DFT results

[RPBE-D3//r2SCAN+rVV10] Si(100)-(2×1) with one Cl on each dimer atom and adsorbed CF3, coverage 0.85 per nm², intact (remark: not checked against measurements; a bond of the surface opens): Ead (negative values indicate attraction to the surface) = -0.08 eV
[r2SCAN on PBEsol geometries] a-CaSi2, melt-quenched (remark: a learned potential made the glass): approximate fractional Ca character of the projected DOS at εF = 33 %, approximate fractional Si character of the projected DOS at εF = 67 %
[r2SCAN+rVV10] polar o-ZrO2 with 6.25% of the cations replaced by Gd and 1.56% of the O sites left vacant as compensation, (111) film at -2% biaxial strain, one quasi-random Zr30Gd2O63 cell, uniform polarization reversal with the polar and spacer layers swapping roles (remark: not checked against measurements; the polar phase is strongly distorted): switching barrier Eb = 26.1 meV per formula unit, energy of the switched state referenced to the as-built state, dopants staying on the same sites = 14.5 meV per formula unit, spontaneous polarisation along c, taken as half the switched charge = 43.6 μC/cm2, out-of-plane component of the spontaneous polarization (Ps) = 25.9 μC/cm2
[detailed balance with unit sticking on optB88-vdW//rev-vdW-DF2] SiH2I2 adsorbed on Si-terminated ZrSi2(021) (axes c < a < b) (remark: the same calculation in rev-vdW-DF2 missed its lab check on binding energies; some starts fell apart, so it may be short-lived): log₁₀ of the desorption rate coefficient in s⁻¹ at 200 °C = 9.5, log₁₀ of the desorption rate coefficient in s⁻¹ at 300 °C = 10.7, log₁₀ of the desorption rate coefficient in s⁻¹ at 400 °C = 11.5
[HSE06-D3(BJ)//r2SCAN+rVV10] α-cristobalite SiO2(101) with 4.9 single silanols per nm², reaction O-AlMe(OiPr)* + O3 → O-Al(OiPr)(CH2-OOOH)* (oxidant's insertion; following O-H* + AlMe2(OiPr) → O-AlMe(OiPr)* + CH4; the grafted Al is bonded to one O and one OH of the surface), 1.63 nm² cell (remark: not checked against measurements; one determinant describes ozone poorly): forward reaction barrier from the adsorbed state = 0.52 eV, transition-state energy relative to the separated reactants = 0.24 eV, Ea,rev = 2.09 eV, effective energy barrier (largest climb from any state to any later state on the path) = 0.52 eV
[HSE06 on r2SCAN geometries] amorphous In-Ga-O with In:Ga = 1:2, In atom (neighbours O at 2.07, 2.09, 2.10 and 2.14 Å; H at 1.93 Å; nearest metal Ga at 3.22 Å; 1.93 Å from the defect) at an O vacancy holding one H (charge 0; as H on metal; the missing O was bonded to 2 In and 1 Ga; nearest metals In at 1.8 Å, Ga at 1.9 Å, In at 2.4 Å, Ga at 3.2 Å and Ga at 3.3 Å) (remark: not checked against measurements; a learned potential made the glass; it may ionize in a larger cell; this method's Ga and In couplings were 30 to 70% too small in two measured radicals; the isotropic part lacks core polarization; this form is never the stable one in HSE06): A_iso(¹¹⁵In) = 1079 MHz, smallest-magnitude principal value of the ¹¹⁵In hyperfine tensor = 1040 MHz, ¹¹⁵In HFCC (intermediate-magnitude principal component) = 1043 MHz, principal ¹¹⁵In hyperfine coupling constant of greatest magnitude = 1153 MHz
[rev-vdW-DF2//r2SCAN+rVV10] clean Ru(0001), bis(ethylcyclopentadienyl)ruthenium adsorbed on a full inhibitor layer of ethanol (bound by EtOH → C2H5O* + ½ H2; 5.7 per nm²), 1.57 nm² cell (remark: not checked against measurements): ΔE_ads for the molecularly adsorbed state (negative = stable) = -0.55 eV
[HSE06 on r2SCAN geometries] amorphous In-Ga-Zn oxide (In:Ga:Zn = 10:1:1), O atom (bonded to 4 In; 2.55 Å from the defect) at an O vacancy holding two H (charge 0; as two H on metals; the missing O was bonded to 2 In, 1 Ga and 1 Zn; nearest metals Ga at 2.2 Å, Zn at 2.2 Å, In at 2.2 Å, In at 2.3 Å and In at 3.6 Å) (remark: such values missed their lab check; a learned potential made the glass): oxygen-17 quadrupolar coupling C_Q = 2.07 MHz
[DFT (r2SCAN)] cubic Ta [Im-3m, #229], freestanding 0.67-nm-thick (111)-oriented thin film, 7 atomic layers (remark: magnetic here, unlike the bulk, perhaps spuriously; functionals differ widely on its moments): maximum atomic magnetic moment = 0.42 μB, lowest site magnetic moment (largest moment taken as positive) = -0.21 μB, summed site magnetic moments Σm_i per 7-atom cell = 1.01 μB
[rev-vdW-DF2] 5-layer stack of WS2 in AbA BcB CaC AcA BaB stacking, sites lettered from the bottom, anions in capitals (remark: not checked against measurements): cell parameter a (kept at the isolated-layer value) = 3.170 Å, layer-layer binding energy per vdW interface = 22.63 meV/Å², electrostatic potential step Δφ across the slab (vacuum above minus below) = -61.2 mV, P_2D (out of plane, positive upward) = -0.542 pC/m
[RPBE//r2SCAN+rVV10] clean W(110), reaction Ru(EtCp)2 → Ru(EtCp)* + EtCp* (Ru(EtCp)2 = bis(ethylcyclopentadienyl)ruthenium), 1.13 nm² cell (remark: r2SCAN+rVV10 missed its lab check on barriers; a higher saddle may lie on the way; crowded by its periodic images; the adsorbed molecule has a nearly broken bond): transition-state energy relative to the adsorbed state = 0.58 eV
[r2SCAN+rVV10 on rev-vdW-DF2 geometries] bare Cu(111), ordered monolayer of the carboxylic acid C19H38O2 (R-COOH → RCOO* + ½ H2, R = octadecyl) (remark: not checked against measurements; a small difference, which magnifies errors): energy change per molecule added on taking the packing density from 3.64 to 4.55 per nm² (negative if energy is released) = -2.3 eV, energy change per molecule added on taking the packing density from 4.55 to 5.21 per nm² (negative if energy is released) = -2.5 eV
[r2SCAN on r2SCAN+rVV10 geometries] hydroxyl-covered monoclinic ZrO2(-111) with a bridging OH density of 4.5 × 10¹⁴ cm⁻², reacted CF3COOH (split into C2F3O2 (on Zr) and H (on O)), coverage 0.75 per nm² (remark: other products may be lower): E_vac(with adsorbate) − E_vac(without adsorbate) = 0.21 eV
[r2SCAN+rVV10] 180° wall between polar domains on the (21-30) plane of wurtzite Zn0.833Mg0.167O, an IDB* with a kink every 2½ cells, whose step moves those kinks, one random arrangement of 216 sites (remark: not checked against measurements): σDW = 200 mJ/m²
[DD-r2SCAN] 3C-SiC, carbon monovacancy paired with a silicon monovacancy, in its lowest form at each charge (remark: not checked against measurements): charge-state transition level (0/-) referenced to the VBM = 2.28 eV, pressure dependence of the (0/-1) level above EV, d(ET − EV)/dP = 2 meV/GPa, shift per unit pressure of the (0/-1) trap depth measured from the conduction band edge, EC − ET = -4 meV/GPa
[rev-vdW-DF2] NH2NH(ads) → NHNH(ads) + H(ads) on Ir(111) at a F precoverage of 13.6 nm⁻², 1.03 nm² cell (remark: this method missed its lab check on clean surfaces' barriers; the barrier may be too high, as the path starts above the reactants' lowest state): ETS − EIS, with the adsorbed reactant as initial state = 1.26 eV, ETS − E(separately adsorbed products) = 0.95 eV, transition-state destabilisation relative to the clean surface, both energies referenced to the gas (positive = less stable) = -1.10 eV
[DFT-PBEsol] Be-substituted wurtzite Al0.75Sc0.25N, 18.8% on cation sites, with 6.25% of N sites vacant to compensate, stress-free, one quasi-random Al27Sc12Be9N45 cell, uniform polarization reversal through the layered hexagonal structure (remark: the same calculation in r2SCAN+rVV10 missed its lab check; real films switch at far lower fields): forward intrinsic coercive field (maximum-slope estimate from the switching path) = 9.5 MV/cm, intrinsic coercive field for backward switching, from the steepest slope of the energy path = 10.5 MV/cm
[DFT-PBEsol] alpha-MoSi2 [I4/mmm, #139], arsenic at the silicon position (remark: not checked against measurements): formation energy change ΔE_form for a -1.5% hydrostatic change in cell volume = 55 meV, formation energy change ΔE_form for a +1.5% hydrostatic change in cell volume = -53 meV, E_f(ε) − E_f(0) for biaxial strain ε = -2% in the (001) plane = 187 meV, E_f(ε) − E_f(0) for biaxial strain ε = +2% in the (001) plane = -175 meV, change in defect formation energy at -1% strain under uniaxial stress along [100] = 31 meV, change in defect formation energy at +1% strain under uniaxial stress along [100] = -36 meV
[PBE0-D3(BJ)] gaseous As(nPr)Cl2: permanent dipole moment = 2.69 D, HOMO energy, E_HOMO = -7.60 eV, calculated E_LUMO − E_HOMO = 6.19 eV, zero point energy = 254.4 kJ/mol, standard molar entropy at 298 K = 393 J/(mol K), harmonic IR peak position of the most intense band = 383 cm⁻¹
[hybrid DFT (HSE06)] bixbyite In2O3 [Ia-3, #206], migration of the manganese interstitial, path: the lowest for long-range travel, charge +3 (remark: depends on the cell's size; a rival form or path lies close; not checked against measurements): ΔVm (> 0 if the migration barrier rises under compression) = 5.1 Å3
[spin-polarized r2SCAN+rVV10 on geometries relaxed without spin] T-phase (P4mm) PbTiO3 (001) layer between two grounded V (001) contacts, 17 cation planes thick, ending in PbO, bcc V strained to fit the film, abrupt single-domain model (remark: the same calculation in r2SCAN+rVV10 missed its lab check; the electrode is strained by up to 7.9%; carriers spilled into the film in r2SCAN+rVV10, so barriers and fields reflect a pinned band edge, not the interface; includes any change in the interface's bonding): electron barrier change ΔΦn upon polarization switching (away from the electrode minus toward it) = -0.10 eV
[optB86b-vdW] a 5-layer stack of WSe2 in AbA BcB CbC AcA CaC stacking, sites lettered from the bottom, anions in capitals (remark: not checked against measurements): cell parameter a (kept at the isolated-layer value) = 3.297 Å, layer-layer binding energy per vdW interface = 25.13 meV/Å², electrostatic potential step Δφ across the slab (vacuum above minus below) = -0.1 mV, P_2D (out of plane, positive upward) = -0.001 pC/m
[PBEsol on HSE06 geometries] tetragonal HfSiO4 [I4_1/amd, #141], silicon monovacancy, charge 0, spin 1, about C1 symmetry, nucleus: Si with 4 O at 1.62 to 1.64 Å, 3.08 Å from the atom with the most spin (remark: a lower, rearranged state exists; the state is in doubt): atomic spin population (Voronoi partitioning) = 0.000 electrons
[PBE0-D3(BJ)//ωB97X-D3(BJ)] gas-phase negative ion formation via e⁻ + AlFI → AlI + F⁻ (remark: not checked against measurements): thermochemical threshold Eth(0 K) = 1.45 eV